Simulation summary

- rock-salt ZnO co-doped with 25 at.% Na and 25 at.% In (cation basis), stress-free, one quasi-random Zn24Na12In12O48 cell: DFT-r2SCAN (remark: the same calculation in r2SCAN+rVV10 missed its lab check) energy referenced to the wurtzite polymorph -102.8 meV per formula unit
- Rh(chd)* + O* → Rh(cyclo[CH2CHCHCHCHCH])* + OH* on Rh(100), chd: 1,3-cyclohexadiene: harmonic transition-state theory on RPBE//rev-vdW-DF2 (remark: a lower path, on which other bonds change too, may exist) base-10 logarithm of the per-site forward rate constant in s⁻¹ at 200 °C and unit coverages 3.4, base-10 logarithm of the per-site forward rate constant in s⁻¹ at 300 °C and unit coverages 5.0, base-10 logarithm of the per-site forward rate constant in s⁻¹ at 400 °C and unit coverages 6.2
- gallium(III) nitride (P6_3mc), Ga-site Ge at a full basal ⟨a⟩ screw dislocation, Burgers vector 1/3⟨11-20⟩, line along ⟨11-20⟩, core structure: shuffle set, in the middle of a six-membered ring, one defect per 12.7 Å of line: DFT-r2SCAN (remark: this method missed its lab check in Si) binding energy to the dislocation in charge state +1 (positive = attractive) 0.10 eV
- zinc-blende InP (F-43m), Sc on In's site, in its lowest form at each charge: DFT-r2SCAN triply degenerate eigenvalue of the elastic dipole tensor (q = 0, > 0 for dilatation of the crystal) 0.5 eV
- amorphous-phase GeSe2, reaction Ge-Se + HCl → Ge-Cl + H-Se of one molecule with one Ge-Se bond, at one 2.36 Å bond picked as typical, with the attacked Ge bonded to 4 Se, and the leaving Se to 2 Ge at an angle of 102° to the bond: rev-vdW-DF2 on r²SCAN+rVV10 geometries (remark: the same calculation in r2SCAN+rVV10 missed its lab check on reaction energies; a learned potential made the glass) energy of the product minus that of the free molecule plus the empty glass 0.39 eV
- SiH3CH3* → SiH2CH3* + H* on Si-precovered Co/Si-terminated CoSi(100) (13.7 Si/nm²), 1.17 nm² cell: r²SCAN+rVV10//rev-vdW-DF2 (remark: not checked against measurements; the slab's lower magnetic state isn't used) ΔE of reaction with adsorbates at infinite separation -1.07 eV
- 4H-SiC (P63mc), P on Si's site next to interstitial N, in its lowest form at each charge: DFT-HSE06 (remark: the pair may not be bound; not checked against measurements) ε(+2/+1) − E_VBM at ΔV/V = -1.5% (hydrostatic) 0.142 eV, ε(+2/+1) − E_VBM at ΔV/V = +1.5% (hydrostatic) 0.123 eV, Fermi level above E_V at which the stable charge state changes between +2 and +1, with -2% biaxial strain in the (001) plane 0.128 eV, Fermi level above E_V at which the stable charge state changes between +2 and +1, with +2% biaxial strain in the (001) plane 0.016 eV, CTL (+2/+1) from the valence band edge at -1% strain, [100] uniaxial loading, most favourable orientation 0.054 eV, CTL (+2/+1) from the valence band edge at +1% strain, [100] uniaxial loading, most favourable orientation 0.104 eV
- MgZn3Se4 (P-43m), P on Zn's site, an ordered alloy: r²SCAN with HSE06 band edges ZPL (h⁺ capture at q = 0) 1.61 eV, reorganisation energy λ for hole capture by a centre of charge 0 0.92 eV, average phonon energy for hole capture in charge state 0 18 meV, lower bound on the Huang–Rhys factor S for hole capture in charge state 0 50.8, classical barrier for nonradiative hole capture in charge state 0 0.13 eV, PL band width W(300 K) for hole capture by the 0 state 0.52 eV
- aluminium arsenide (F-43m), under a constant hydrostatic pressure of 8 GPa, in shear on (111) along [11-2], other stresses relaxed, stress and strain counted from the hydrostatic state: DFT-r2SCAN shear force per unit deformed area at 1.4% shear strain 0.47 GPa, shear force per unit deformed area at 3.5% shear strain 1.14 GPa, shear force per unit deformed area at 7% shear strain 2.09 GPa, shear force per unit deformed area at 10.5% shear strain 2.87 GPa, shear force per unit deformed area at 14% shear strain 3.49 GPa, shear force per unit deformed area at 17.5% shear strain 3.96 GPa
- a single Co adatom on two layers of pseudomorphic Ag on Mo(110): transition-state theory on r²SCAN+rVV10 (remark: not checked against measurements; a lower site may have been missed; a lower route may have been missed; the added element's arrangement is assumed; the prefactor is assumed, and may be tenfold off) exchange rate per path with a surface atom at 25 °C 0.44 s⁻¹, exchange rate per path with a surface atom at 100 °C 170 s⁻¹, exchange rate per path with a surface atom at 250 °C 150000 s⁻¹, exchange rate per path with a surface atom at 400 °C 6.6e+06 s⁻¹
- a rearranged form of hydroxylated tetragonal SrTiO3(001), SrO-ended, with OH that bridge two Sr and lattice OH, after replacing 5.0 OH per nm² by F, 1.21 nm² cell: RPBE//r²SCAN+rVV10 change in vacuum level on surface modification, aligned to the potential in the slab interior 1.28 eV
- monoclinic zirconium oxide (P2_1/c), Hf(Zr)-Ti(Zr) associate, charge 0, atom: Ti with 7 O at 1.88 to 2.34 Å, part of the defect: DFT-r2SCAN QTAIM atomic charge of Ti in the ground state 2.31 e
- a-InGaZnO4 terminated by OH at an areal density of 6.9 nm⁻², band of the W-O stretch of OH bonded to Ga and W (mixed with the bend of OH bonded to Ga and In; one mode per cell) at the reacting site before the step O-H* + O-WF5* → (O)2WF4* + HF (earlier: WF6 binds at O-H and loses F as HF), 1.2 nm² cell: DFT-PBEsol (remark: one small patch, and a learned potential made the glass) average length of the stretching bonds 2.053 Å
- polar Pca2₁ HfO2 with cation-site fractions of 3.12% Ca and 3.12% Mo, stress-free, one quasi-random Hf30CaMoO64 cell: DFT (LDA) (remark: not checked against measurements) one third of the trace of the optical dielectric tensor 5.31
- carbon (Fd-3m), Sc(C) center, net spin 1 μB at charge 0 and 0 μB at charge -1: DD-r²SCAN configuration-coordinate difference ΔQ between the q = 0 and q = -1 equilibrium geometries 2.56 amu^½ Å, peak atomic displacement for the 0/-1 charge-state pair 0.34 Å
- Si(100)-(2×1) bearing one H and one OH per dimer, with the OH groups lined up along one side of the row, etch step (*Si)2(*SiH)Si(OH) + HBr(g) → (*Si)2(*SiH)SiBr + H2O(g) (HBr replacing OH), 1.18 nm² cell: r²SCAN+rVV10 (remark: not checked against measurements; a proton is already shared or passed in the adsorbed state; the surface is metastable, as it has a lower form) E_ads of the reactant prior to reaction (more negative = stronger binding) -0.53 eV